Calculated properties

- Hf3Pt2Se10 [C2/m], sheet, 1 layer: vdW-DF-C09 (remark: doubtful) electron effective mass 0.55 mₑ